Calculated properties

compound; case; theory; remark; result
Si0.5Ge0.5(100)(2×1) with two H per dimer (one on each atom); etch step (*Ge)(*Si)(*SiH)GeH + H2O(g) → (*Si)(*SiH)GeH(OH) + *GeH (H2O breaking the Ge-Ge back bond), reacting Ge with initial Ge–H 1.54 Å, Ge–Si 2.40 and 2.46 Å and Ge–Ge 2.44 Å, 2.44 Å bond cleaved, 1.22 nm² supercell; transition-state theory on r2SCAN+rVV10; "this method missed its lab check on barriers; one random arrangement of the alloy"; "log10(r/s⁻¹) for barrier crossing per vacant site from the gas at 1 Torr and 25 °C -22.2; log10(r/s⁻¹) for barrier crossing per vacant site from the gas at 1 Torr and 250 °C -11.7; log10(r/s⁻¹) for barrier crossing per vacant site from the gas at 1 Torr and 600 °C -5.9; log base 10 of the per-second reaction rate constant of the adsorbed species at 25 °C -16.6; log base 10 of the per-second reaction rate constant of the adsorbed species at 250 °C -4.7"
H-covered 3C-SiC(001)(2×1); reaction SiHCl(g) + H* → SiH2Cl* (insertion in a surface bond) at a surface Si atom, surface supercell of 1.52 nm²; transition-state theory on ωB97M-V//r2SCAN+rVV10; not checked against measurements; "log10(rate/s⁻¹) per free site from the gas at 1 Torr, 1100 °C 2.6; log10(rate/s⁻¹) per free site from the gas at 1 Torr, 1350 °C 2.5; log10(rate/s⁻¹) per free site from the gas at 1 Torr, 1600 °C 2.5; log10[k(1100 °C)/s⁻¹], starting from the adsorbed state 11.7; log10[k(1350 °C)/s⁻¹], starting from the adsorbed state 11.9; log10[k(1600 °C)/s⁻¹], starting from the adsorbed state 12.0"
hydroxylated α-Al2O3(0001) with 15.3 bridging OH per nm²; "reaction O-InMe2* + H2O → O-InMe(OH)* + CH4 (co-reactant's ligand exchange; following O-H* + InMe3 → O-InMe2* + CH4; the grafted In is bonded to one O and one OH of the surface), simulation cell of area 1.37 nm²"; transition-state theory on r2SCAN+rVV10; this method missed its lab check on barriers; "log10(r/s⁻¹) per free site from the gas at 1 Torr and 100 °C 0.6; log10(r/s⁻¹) per free site from the gas at 1 Torr and 200 °C 1.0; log10(r/s⁻¹) per free site from the gas at 1 Torr and 300 °C 1.4; log10(r/s⁻¹) per free site from the gas at 1 Torr and 400 °C 1.6; base-10 log of the elementary-step rate constant, in s⁻¹, from the adsorbed initial state at 100 °C 1.3; base-10 log of the elementary-step rate constant, in s⁻¹, from the adsorbed initial state at 200 °C 3.8"
β-Si3N4(0001) with 6.0 Si-H and 6.0 NH per nm²; etch step (*N)2(*NH)SiH + HF(g) → (*N)2(*NH)SiF + H2(g) (HF replacing H), in-plane cell area of 1.50 nm²; transition-state theory on HSE06-D3(BJ)//r2SCAN+rVV10; r2SCAN+rVV10 missed its lab check on barriers; "log10(r/s⁻¹) for barrier crossing per vacant site from the gas at 1 Torr and 25 °C -17.9; log10(r/s⁻¹) for barrier crossing per vacant site from the gas at 1 Torr and 250 °C -9.1; log10(r/s⁻¹) for barrier crossing per vacant site from the gas at 1 Torr and 600 °C -4.3; log base 10 of the per-second reaction rate constant of the adsorbed species at 25 °C -15.0; log base 10 of the per-second reaction rate constant of the adsorbed species at 250 °C -3.2; log base 10 of the per-second reaction rate constant of the adsorbed species at 600 °C 3.1"